Simulation summary

Crystal  Case  Functional  Average S–host bond length, third atomic layer, between dimer rows [Å]  Average S bond length to host neighbours, layer 4 (between dimer rows) [Å]  ⟨d(S–host)⟩, layer 4, under a dimer row [Å]  Mean bond length ⟨d(S–host)⟩ for S at a site in the 6th atomic layer [Å]  Mean S–host bond length in the ninth atomic layer [Å]  Average S bond length to host neighbours in the surface layer, that site's H removed [Å]
hydrogen-covered silicon (001)-2×1 surface with its in-plane lattice parameter changed by −1.5%  neutral S atom on Si's site, cell cross-section 2.29 nm² parallel to the surface  r²SCAN+rVV10  2.29  2.46  2.41  2.44  2.44  2.31